Y2MgNi2 (space group Cmmm) / PBE / average volume per atom: 21.1 Å^3/atom
Hg2SnBr6 (space group C2/m) / r2SCAN+rVV10 / theoretical E_gap: 1.56 eV
BaCdTi2O6 (space group R-3) / HSE06 / theoretical E_gap: 4.75 eV
orthorhombic AlSbTe (space group Pnma, orthorhombic) / HSE06 / theoretical E_gap: 1.48 eV
orthorhombic BiAuK2 (space group Cmcm, orthorhombic) / HSE06 / theoretical E_gap: 1.45 eV
BaMg2Cu4Ge2 (space group P4/mmm) / PBEsol / heat of formation: -0.22 eV/atom
tetragonal Bi2RaLi2 (space group P4/nmm, tetragonal) / r2SCAN+rVV10, for the best-conducting or the mean polarisation / lowest plasmon excitation energy (polarization-averaged or polarized along the best-conducting direction): 2.04 eV
cubic PdNa2H6 (space group Fm-3m, cubic) / HSE06 / theoretical lowest direct bandgap: 4.69 eV